Calculated properties

A carbon–vacancy defect pair (C_Si–V_Si) in low quartz (O₂Si) (charge 0, C1 symmetry, local vibrational mode: the 3rd highest of 5, in a phonon gap) was studied in RPBE at r²SCAN's lattice (remark: its lab check passed, but had no case like this; may depend on the cell's size and k-points), where its vibrational frequency in the harmonic approximation equals 898 1/cm.

Within HSE06 at r²SCAN's lattice, a carbon–gallium defect pair (C_O–Ga_Al) in corundum (Al₂O₃) (charge -2, C1 symmetry, local vibrational mode: the 2nd highest of 2) (remark: its lab check passed, but had no case like this; the structure may be metastable in r2SCAN; may lie within the host's longitudinal optical band) is found to have a vibrational frequency in the harmonic approximation of 909 1/cm.

Within RPBE at r²SCAN's lattice, a carbon–titanium defect pair (C_O–Ti_Hf) in monoclinic HfO₂ (space group P2₁/c, monoclinic) (charge +4, at a 3-fold site of O, C1 symmetry, local vibrational mode: the 2nd highest of 3, mainly a stretch of O-C) (remark: its lab check passed, but had no case like this) is found to have a vibrational frequency in the harmonic approximation of 1121 1/cm.

The band of the Ga-H stretch of GaH bonded to three N (9 modes per cell) on GaN(0001), with H on three in four of the top Ga atoms (1.0 nm² cell) was studied in r²SCAN+rVV10 (remark: the slab has an unscreened polarization field), where its intensity-weighted centroid of the harmonic frequencies equals 2015 1/cm, its band position with Morse anharmonic correction equals 1946 1/cm and its harmonic wavenumber ν̃ of the deuterated analogue (D instead of H) equals 1435 1/cm.

The band of the scissor of NH2 bonded to Mo and Si (one mode per cell) at the reacting site after the step Mo(CO)6 → Mo(CO)5* + CO on β-Si₃N₄(0001) (NH₂: 6.0 nm⁻², NH: 6.0 nm⁻²) (simulation cell of 1.5 nm²) was studied in rev-vdW-DF2 (remark: such values missed their lab check in r2SCAN+rVV10; the product may have lower forms), where its vibrational frequency in the harmonic approximation equals 1546 1/cm.

The band of the symmetric C-H stretch of CH3 bonded to Si (3 modes per cell) at the reacting site after the step N-H* + SiMe3(NMe2) → N-SiMe3* + HNMe2 on AlN(101̄0) fully covered with Al–NH₂ and N–H groups (one adsorbate per top-layer Al or N) (simulation cell of 0.9 nm²) was studied in rev-vdW-DF2 (remark: the product may have lower forms), where its intensity-weighted centroid of the harmonic frequencies equals 2926 1/cm.

Within r²SCAN, N on Ge's site next to interstitial H in diamond-cubic Ge (space group Fd-3m) (at the measured lattice, charge 0, C3v symmetry, local vibrational mode: the highest of 4, mainly a stretch of N-H) (remark: rough, as the stretch pulls hard on its neighbours) is found to have a vibrational frequency in the harmonic approximation of 2665 1/cm, a vibrational wavenumber in the harmonic approximation using a cell with 64 sites and a single k point of 2657 1/cm, a harmonic vibrational frequency of the deuterated defect (H → D) of 1950 1/cm and a harmonic frequency ω with nitrogen-15 substituted for the defect's nitrogen-14 atom of 2658 1/cm.

A germanium–hydrogen defect pair (Ge_Si–Hᵢ) in 4H-CSi (space group P6₃mc, hexagonal) (4H polytype, charge +1, Cs symmetry, local vibrational mode: the 2nd highest of 2, a bend or wag of H across its bond to C) was studied in RPBE at r²SCAN's lattice, where its vibrational frequency in the harmonic approximation equals 923 1/cm.

A silicon–hydrogen defect pair (Si_As–Hᵢ) in zincblende AsGa (space group F4̄3m, cubic) (charge 0, nearly C3v symmetry, local vibrational mode: the 2nd highest of 6, an asymmetric Ga-Si-Ga stretch) was studied in r²SCAN, where its vibrational frequency in the harmonic approximation equals 411 1/cm, its vibrational wavenumber in the harmonic approximation using a cell with 64 sites and a single k point equals 419 1/cm, its harmonic vibrational frequency of the deuterated defect (H → D) equals 409 1/cm and its harmonic frequency with the defect's ²⁸Si replaced by ³⁰Si equals 400 1/cm.

A gold–oxygen defect pair (Au_Si–Oᵢ) in diamond cubic Si (charge -1, Cs symmetry, local vibrational mode: the highest of 2, an asymmetric Si-O-Si stretch) was studied in PBEsol at r²SCAN's lattice, where its vibrational wavenumber in the harmonic approximation using a cell with 64 sites and a single k point equals 1062 1/cm.

A hydrogen–hydrogen defect pair (Hᵢ–Hᵢ) in β-Ga₂O₃ (space group C2/m, monoclinic) (charge 0, Cs symmetry, local vibrational mode: the highest of 4, mainly a stretch of H-H) was studied in r²SCAN (remark: the structure may be metastable in r2SCAN), where its vibrational frequency in the harmonic approximation equals 4392 1/cm and its wavenumber ν̃ in the harmonic approximation for ²H on both H sites of the defect equals 3107 1/cm.

gaseous SnH2Br⁻ (singlet, anion of: bromodihydridotin) was studied in ωB97X-D3(BJ), where its harm. freq. (mode 1/6, ascending) equals 189 1/cm, its harm. freq. (mode 2/6, ascending) equals 512 1/cm, its harm. freq. (mode 3/6, ascending) equals 549 1/cm, its harm. freq. (mode 4/6, ascending) equals 783 1/cm, its harm. freq. (mode 5/6, ascending) equals 1635 1/cm and its harm. freq. (mode 6/6, ascending) equals 1640 1/cm.